[LDA] TaCoAl2 (space group P4/mmm), (110) surface, 6.0 Å film (remark: doubtful): electron work function = 4.43 eV
[r²SCAN+D3(BJ)] Zr2Se3Te (space group #9): formation energy per atom = -1.43 eV/atom
[rev-vdW-DF2] Ba2MgAu (110) (space group #123), 5.7 Å slab: density of electronic states g(E) within roughly 0.2 eV on either side of the Fermi level = 1.043 states/eV per atom
[HSE06] Sc3Ga3Al2N8 (space group #81), neutral antisite scandium on the gallium sublattice (ScGa) (site 2 of 2), relative to the pure elements, supercell of 32 atoms (remark: doubtful: it includes the strain energy of another functional's geometry): formation energy E_f = -2.10 eV
[HISS] BeZnS2 (100) (space group #33), 12.4 Å slab: theoretical lowest direct bandgap = 4.840 eV
[WC] Ru2Al3 (space group I4/mmm), As substituting for Al (next to 6 Al and 8 Ru), 16.7% As (remark: doubtful: the average over energy may be far from the value at the Fermi level itself, and can even change the other way): density of electronic states g(E) within roughly 0.4 eV on either side of the Fermi level = 0.354 states/eV per atom
[PBEsol] Ta3Mo2Rh (space group #65): formation energy per atom = -0.31 eV/atom
[PBEsol] Nb2CN (space group #187): density of electronic states g(E) within roughly 0.4 eV on either side of the Fermi level = 0.496 states/eV per atom
[r²SCAN] NaRhSe2 (11-20) (space group #166), 3.8 Å slab: theoretical band gap = 0.00 eV
[r²SCAN] Sc2Mn2CSi2 (100) (space group #139), 5.7 Å slab: density of electronic states g(E) within roughly 0.2 eV on either side of the Fermi level = 0.497 states/eV per atom, spin polarization near the Fermi level = 4.98 %, maximum site-projected spin moment = 3.103 Bohr magnetons
[HSE06] Ca2MgAsSb (100) (space group #36), 8.8 Å slab: electron affinity (EA) = 2.85 eV
[SevenNet-l3i5+D3(BJ) (machine-learned potential)] YSc4GaN6 (space group #10), oxygen atom occupying a nitrogen lattice site (ON) (site 4 of 4), 1 out of 12: substitution energy E_sub = -2.95 eV